Calculated properties

| Formula | Symmetry | System | Method | Remark | Result |
|---|---|---|---|---|---|
| rhombohedral Ba-Al-Cu compound BaAlCu₂ | R3m | lattice fixed to that of BaMgCu₂ | r²SCAN | - | mean distance to the nearest neighbour 2.736 Å; mean distance from the Al site to its 6 nearest neighbours 2.557 Å |
| triclinic ZnScGaSe₃Te | P1 | lattice fixed to that of ZnAlGaSe₃Te | GGA-PBEsol | - | lowest optical phonon at the zone centre (negative if imaginary) 51.44 cm⁻¹; mean electronic relative permittivity 8.607; long-wavelength refractive index (mean over directions) 2.934 |
| tetragonal Zn₆SeTe₅ | P4̄m2 | - | PET-OMat-S (machine-learned potential) | - | lowest optical phonon at the zone centre (negative if imaginary) 35.53 cm⁻¹ |
| rhombohedral PbSi₃Ge₄ | R3m | -2.25% equibiaxial strain in (0001) | r²SCAN | - | volume 22.8 Å³ per atom |
| cubic ordered Al₀.₇₅Ga₀.₂₅N | P4̄3m | - | GGA-PBEsol | - | mean lattice thermal conductivity at 300 K 117.3 W/(m K); mean lattice thermal conductivity at 300 K with a single isotope of each element 123.1 W/(m K) |
| HfZr2S5Se | P3m1 | - | rVV10 | - | volume 23.4 Å³ per atom |
| ScSe | P-6m2 | - | LAK | - | density of states within about 0.2 eV of the Fermi level 1.401 states/eV per atom; mean Fermi velocity 2.281 10⁵ m/s |
| Ca4SSe3 | P4/mmm | - | PET-OMAD-S (machine-learned potential) | - | volume 24.5 Å³ per atom |
| rhombohedral LiGeF₃ | R3m | - | r²SCAN | - | mean lattice thermal conductivity at 300 K 2.466 W/(m K); lattice thermal conductivity across the c axis at 300 K 2.722 W/(m K); lattice thermal conductivity along the c axis at 300 K 1.952 W/(m K); mean lattice thermal conductivity at 300 K with a single isotope of each element 2.482 W/(m K) |
| hexagonal V-Zn compound VZn₃ | P6₃/mmc | - | GGA-PBEsol | - | energy of formation 0.02 eV per atom |
| monoclinic Ag₂HgSiSTe₃ | Cm | - | GGA-PBEsol | - | lowest optical phonon at the zone centre (negative if imaginary) 23.16 cm⁻¹ |
| Ta2HfMoP4 | Pmm2 | - | GGA-PBEsol | doubtful | resistivity at 300 K 36.9 μΩ cm |
| Ca2V2O7 | P-1 | +2% biaxial strain in the (001) plane | GGA-PBEsol | - | energy relative to the unstrained cell 5.256 meV/atom; mean in-plane stress, positive in tension 3.148 GPa |
| tetragonal ordered Sn₀.₁₂₅Ge₀.₈₇₅ | I4̄2m | - | BEEF-vdW | - | density of states within about 0.2 eV of the Fermi level 0.045 states/eV per atom |
| hexagonal calcium platinum gold phosphide Ca₂PtAuP₂ | P6̄m2 | +4.5% equibiaxial strain in (001) | HSE | - | lowest optical phonon at the zone centre (negative if imaginary) 40.83 cm⁻¹ |
| rhombohedral cadmium mercury zinc sulfide CdHgZn₂S₄ | R3m | -1.5% [112̄0] uniaxial strain | DD-r2SCANH | - | calculated band gap 1.96 eV |